With DFT-r2SCAN, we obtain for CrMnSi4 [Cmmm] a max. atomic moment of 1.17 μB, a spontaneous magnetization of 0.00 T, a magnitude of the spin polarisation of the Fermi-level density of states of 0.00 % and a min(E_non-FM) − EFM of -11 meV per magnetic atom.